Calculated properties

Task: estimate the PBE+D3(BJ) result for monoclinic ordered CuIn0.25Ga0.25Al0.5O2 [P2/m] (remark: doubtful: it includes the strain energy of another functional's geometry).
Answer: mixing energy relative to Cu2InAlO4 and Cu2GaAlO4 in the Pnnm structure 16.15 meV/atom